Calculated properties

Task: estimate the DFT (r2SCAN) result for Zr6NbRh5 in Immm.
Answer: spectral reflectance R(λ) at 450 nm 52 %, spectral reflectance R(λ) at 550 nm 56 %, spectral reflectance R(λ) at 633 nm 61 % and spectral reflectance R(λ) at 650 nm 62 %